{"compound": "Cu Σ17(530) grain boundary", "method": "r2SCAN meta-GGA", "boundary energy [J/m²]": 0.941, "excess volume [Å]": 0.313, "specific resistance [fΩ m²]": 0.134}
{"compound": "a Σ13(134) grain boundary in Mo", "method": "PET-MAD (a learned potential)", "boundary energy [J/m²]": 1.74, "excess volume [Å]": 0.192}